{"compound": "Co3Rh", "space_group": "Pm-3m, #221", "method": "PET-OMat-S (machine-learned potential)", "remark": "without LO-TO splitting", "top zone-centre optical mode [1/cm]": 220}
{"compound": "TiS", "space_group": "P6_3/mmc, #194", "system": "+4.5% shear strain between [11-20] and [1-100]", "method": "DFT-LDA", "remark": "without LO-TO splitting", "top zone-centre optical mode [1/cm]": 371}
{"compound": "MoRhNi", "space_group": "P6_3/mmc, #194", "system": "on the lattice of TaRhNi", "method": "GGA-PBEsol", "remark": "without LO-TO splitting", "top zone-centre optical mode [1/cm]": 230}
{"compound": "Sr2IrCd", "space_group": "Cm, #8", "method": "r2SCAN meta-GGA", "remark": "without LO-TO splitting", "top zone-centre optical mode [1/cm]": 179}
{"compound": "CaPb4S5", "space_group": "Immm, #71", "method": "GGA-PBEsol", "remark": "without LO-TO splitting", "top zone-centre optical mode [1/cm]": 246}
{"compound": "RhCoPd2As2", "space_group": "P-4m2, #115", "method": "PET-OMat-S (machine-learned potential)", "remark": "without LO-TO splitting", "top zone-centre optical mode [1/cm]": 278}
{"compound": "Ti2CuAl3", "space_group": "P3m1, #156", "method": "PET-OMat-S (machine-learned potential)", "remark": "without LO-TO splitting", "top zone-centre optical mode [1/cm]": 315}
{"compound": "Hg2GeTe4", "space_group": "I-4, #82", "system": "+1.12% shear strain between [001] and [100]", "method": "MACE-MPA-0+D3(BJ) (machine-learned potential)", "remark": "without LO-TO splitting", "top zone-centre optical mode [1/cm]": 199}
{"compound": "LaSc3O6", "space_group": "R-3, #148", "method": "GGA-PBEsol", "remark": "without LO-TO splitting", "top zone-centre optical mode [1/cm]": 618}
{"compound": "BeHgCdSe3", "space_group": "Imm2, #44", "method": "r2SCAN meta-GGA", "remark": "without LO-TO splitting", "top zone-centre optical mode [1/cm]": 467}
{"compound": "CsH2N", "space_group": "Cm, #8", "system": "-1% biaxial strain in the (100) plane", "method": "r2SCAN meta-GGA", "remark": "without LO-TO splitting", "top zone-centre optical mode [1/cm]": 3436}
{"compound": "ZrSnO4", "space_group": "I-4m2", "method": "GGA-PBEsol", "remark": "without LO-TO splitting", "top zone-centre optical mode [1/cm]": 694}